Calculated properties

We ran B3LYP-D4/C-PCM with no outer waters on aqueous [Si(C4H4O6)(OH)3]⁻ (trigonal bipyramidal, singlet, ligand bound by 1 alcohol O and 1 carboxyl O, protonated at alcohol O and carboxyl O; ligand, in any protonation state: L-tartrate) and found that its d(O–H) of the most positively charged hydrogen is 0.981 Å, its zero-point vibrational energy is 361.3 kJ mol⁻¹ and its CN of Si is 5.